compound & space group & functional & remark & result \\
\hline
CTi₂O₆ & C2 & LDA & - & computed band-gap energy 3.16 eV \\
Li3N & P6/mmm & GGA-PBEsol & without LO-TO splitting & maximum zone-center phonon frequency (no LO-TO splitting) 687 cm^-1 \\